Calculated properties

first intermediate of In–Sb bond scission in In(OH)2(H2O)-SbH2 (InSb cluster model) by HCl in water, 3 further explicit waters, etchant at 1 mol/L, its parts already together, a path on which the metal first binds the new group; at this point: with the bond whole and a new group other than water on the metal
functional: ωB97M-V/SMD//B3LYP-D4
WBI of the In–Sb bond to the leaving group: 1
IAO atomic charge at the In centre: 1.08 e
intrinsic atomic orbital (IAO) charge of the departing antimony: 0.14 e
bond order (Wiberg) of the new In–Cl linkage: 0.66

third transition state for In–Sb bond cleavage in InCl2(H2O)-SbH2 (InSb cluster model) by HBr in water, 3 further explicit waters, etchant at 1 mol/L, its parts already together, a path on which the metal first binds the new group; at this point: In-Sb breaks
functional: ωB97M-V/SMD//B3LYP-D4
WBI of the In–Sb bond to the leaving group: 0.17
IAO atomic charge at the In centre: 1.11 e
intrinsic atomic orbital (IAO) charge of the departing antimony: 0.40 e